First-principles data

Compound & Case & Functional & Remark & Result \\
\hline
an O vacancy with added 2 H near the interface of SiO2 on the polar faces of GaN & 2.5 Å into the amorphous SiO2 from interface 1, the Ga face, (0001), of GaN against SiO2 & DFT-r2SCAN & one site in one model; the passivant doesn't stay bonded at the defect; the defect moves or rebonds away from this site; the same calculation in HSE06 missed its lab check & (+4/+2) charge transition level above the VBM of GaN 0.73 eV \\
Si on Ga's site with added H near the interface of Al2O3 on GaN(0001) & 3.5 Å into the GaN from its (0001) gallium-face interface with Al2O3 (interface 1) & DFT-HSE06 & one site in one model; the passivant doesn't stay bonded at the defect; its depth differs with its charge; this method missed its lab check & (+2/0) charge transition level above the VBM of GaN 2.61 eV \\
Ga vacancy near the Al2SiO5/GaN(0001) interface & 3.5 Å into the GaN from its (0001) gallium-face interface with Al2SiO5 (interface 1) & DFT-HSE06 & one site in one model; a metastable level; this method missed its lab check & (0/-1) charge transition level above the VBM of GaN 1.53 eV; (-1/-2) charge transition level above the VBM of GaN 1.87 eV \\
V_N near the interface of coherently strained Al0.5Ga0.5N on GaN(0001) & 3.5 Å into Al0.5Ga0.5N from interface 1, the Ga-polarity (0001) surface of GaN adjoining Al0.5Ga0.5N, 2 Al + 2 Ga first neighbours & DFT-r2SCAN & one site in one model; one charge is only metastable; the same calculation in HSE06 missed its lab check & (+1/0) charge transition level above the VBM of GaN 2.66 eV; (0/-1) charge transition level above the VBM of GaN 3.04 eV \\
gallium dangling bond back-bonded to three N atoms with an S atom added, near the interface of Si3N4 on the polar faces of GaN & 0.6 Å into the GaN from its (0001) gallium-face interface with Si3N4 (interface 1) & DFT-HSE06 & one site in one model; a lower structure may be missing; the passivant also bonds to other atoms; its rebonding leaves an atom further out short of a bond; this method missed its lab check & (+1/-1) charge transition level above the VBM of GaN 1.79 eV \\
an Al vacancy near the interface of pseudomorphic Al0.25Ga0.75N on GaN(0001) & 1.6 Å into the Al0.25Ga0.75N from interface 1, the Ga face, (0001), of GaN against Al0.25Ga0.75N, at a site bonded to 4 N & DFT-r2SCAN & one site in one model; a metastable level in HSE06; a broken-symmetry spin state; the same calculation in HSE06 missed its lab check & (+1/0) charge transition level above the VBM of GaN 0.05 eV \\
V_O near the HfO2/GaN(0001) interface & 3.7 Å inside the a-HfO2 layer, measured from interface 1 with the Ga-face (0001) of GaN, site bonded to 3 Hf atoms & DFT-r2SCAN & one site in one model; one charge is only metastable; includes a wider rearrangement of the stack; not converged with the cell's size; a lower structure may be missing; the same calculation in HSE06 missed its lab check & (+2/+1) charge transition level above the VBM of GaN 3.58 eV \\